{"formula": "Al4Ga2N3P3", "sg": "Cm", "case": "under biaxial strain of +1% in the (100) plane", "xc": "HSE", "calculated bandgap energy [eV]": 1.12}